Ag(Zn)-N(O) in zinc oxide (ZnO) (trigonal C_3v center, charge q = -1) was studied in PBEsol at r2SCAN's lattice, where its average N–Zn bond length over 3 bonds to the defect N equals 1.907 Å.